Calculated properties

substitutional W on Si sites at the Σ11 (113)[1-10] STGB in fluorite CoSi2 (1.07 at/nm² of solute) was studied in DFT-r2SCAN (remark: not checked against measurements), where its segregation energy relative to the equivalent site in bulk CoSi2 (negative if bound), most stable site equals -0.26 eV.